Q: What does rev-vdW-DF2 give for Si₃H₈(a) + I(a) → SiH₃SiH₂SiH₂(a) + HI(a) on TaSi₂(101̄2) (Si-terminated) (remark: not checked against measurements; the surface itself rearranges)?
A: The reaction energy with each species adsorbed separately is 0.67 eV.

Task: estimate the optB88-vdW//rev-vdW-DF2 result for the surface reaction CH₃CH₂CH_ads → CH₃CH₂C_ads + H_ads on single-crystal Rh(111) (remark: not checked against measurements).
Answer: reaction energy with each species adsorbed separately -0.74 eV

Q: What does HSE06-D3(BJ)//r2SCAN+rVV10 give for the reaction O-H* + (O)2TaCl3* → (O)3TaCl2* + HCl (later ligand exchange; following O-H* + TaCl5 → O-TaCl4* + HCl and then O-H* + O-TaCl4* → (O)2TaCl3* + HCl; the grafted Ta is bonded to two O of the surface) on amorphous SiO2 with 4.1 OH per nm² (1.45 nm² cell) (remark: not checked against measurements; may be largely strain; one patch of a glass that a learned potential made)?
A: The energy of reaction to the separated products is 0.93 eV, the reaction energy to the adsorbed products, before desorption is 0.64 eV and the product desorption energy is 0.29 eV.

Q: What does r2SCAN+rVV10//rev-vdW-DF2 give for the surface reaction Ru(CH₃NC(CH₃)NCH₂)_ads → Ru_ads + CH₃NC(CH₃)NCH₂_ads on Ru(0001) (remark: this method puts whole depositions too far uphill)?
A: The reaction energy with each species adsorbed separately is -0.18 eV.